Computed values

CoCs<sub>4</sub>O<sub>5</sub>Rb<sub>2</sub>Zn in Cm by r²SCAN+U shifted to the HSE06 gap => calculated onset energy in excess of the band gap E<sub>g</sub> 0.33 eV, direct absorption onset at α = 10 μm⁻¹ 3.96 eV, direct absorption coefficient at 589 nm 0.00 per μm, photovoltaic efficiency limit of a 0.5 μm film from direct optical transitions 4.4 %
CrIS in Pmmn by r²SCAN+rVV10 shifted to the HSE06 gap => calculated onset energy in excess of the band gap E<sub>g</sub> 0.20 eV, direct absorption onset at α = 10 μm⁻¹ 1.77 eV, direct absorption coefficient at 589 nm 10 per μm, photovoltaic efficiency limit of a 0.5 μm film from direct optical transitions 26.0 %
AgAuSe<sub>4</sub> (silver gold selenide) in P2/c by r²SCAN shifted to the HSE06 gap => calculated onset energy in excess of the band gap E<sub>g</sub> 0.78 eV, direct absorption onset at α = 10 μm⁻¹ 1.43 eV, direct absorption coefficient at 589 nm 44 per μm, photovoltaic efficiency limit of a 0.5 μm film from direct optical transitions 9.0 %
CuAu-ordered copper indium disulfide in P-4m2 by r²SCAN shifted to the HSE06 gap => calculated onset energy in excess of the band gap E<sub>g</sub> 0.01 eV, direct absorption onset at α = 10 μm⁻¹ 2.46 eV, direct absorption coefficient at 589 nm 7.4 per μm, photovoltaic efficiency limit of a 0.5 μm film from direct optical transitions 32.6 %
KLiPaSe<sub>3</sub> (potassium lithium protactinium selenide) in Cmcm by r²SCAN+rVV10 shifted to the HSE06 gap => calculated onset energy in excess of the band gap E<sub>g</sub> 0.24 eV, direct absorption onset at α = 10 μm⁻¹ 4.46 eV, direct absorption coefficient at 589 nm 0.00 per μm, photovoltaic efficiency limit of a 0.5 μm film from direct optical transitions 9.5 %
C<sub>3</sub>H<sub>12</sub>Ga<sub>2</sub>N<sub>2</sub>Se<sub>7</sub> in P2<sub>1</sub> by r²SCAN+rVV10 shifted to the HSE06 gap => calculated onset energy in excess of the band gap E<sub>g</sub> 0.15 eV, direct absorption onset at α = 10 μm⁻¹ 3.36 eV, direct absorption coefficient at 589 nm 0.00 per μm, photovoltaic efficiency limit of a 0.5 μm film from direct optical transitions 8.8 %
Tl<sub>4</sub>InI<sub>5</sub> (thallium indium iodide) in I4/m by r²SCAN+rVV10 shifted to the HSE06 gap => calculated onset energy in excess of the band gap E<sub>g</sub> 0.08 eV, direct absorption onset at α = 10 μm⁻¹ 3.29 eV, direct absorption coefficient at 589 nm 0.00 per μm, photovoltaic efficiency limit of a 0.5 μm film from direct optical transitions 15.6 %
KNaMoS<sub>4</sub> (potassium sodium molybdenum sulfide) in P2<sub>1</sub>/m by r²SCAN+rVV10 shifted to the HSE06 gap => calculated onset energy in excess of the band gap E<sub>g</sub> 0.31 eV, direct absorption onset at α = 10 μm⁻¹ 2.56 eV, direct absorption coefficient at 589 nm 0.00 per μm, photovoltaic efficiency limit of a 0.5 μm film from direct optical transitions 12.7 %